Computed values

According to r²SCAN ΔSCF on r²SCAN+rVV10 geometries, a surface Al atom (bonded to 3 O, and to I of the adsorbate; 0.3 Å above the adsorbate-free surface's top heavy atom) beside intact adsorbed SiH2I2 on bare α-Al2O3(0001) (coverage 0.73 per nm²) (remark: its lab check passed, but had no case like this; its calibration, in a metal, may not carry over; at best metastable, as a reacted form is lower) has a core-level Al 2p3/2 binding energy (from the vacuum level of the adsorbate-free surface, calibrated to one measured line) of 78.83 eV.